Formula  System  Theory  Remark  Infrared intensity (per cell, field normal to the surface) [km/mol]
a-SiO2 with 4.1 surface OH sites per nm²  band of the umbrella of CH3 bonded to C (mixed with the wag of CH2 bonded to C and O; 2 modes per cell) at the reacting site after the step O-H* + SiMe3(OEt) → O-SiMe2(OEt)* + CH4, computational cell 1.5 nm² in area  r2SCAN+rVV10  not checked against measurements; one small patch, and a learned potential made the glass; the product may have lower forms  1.5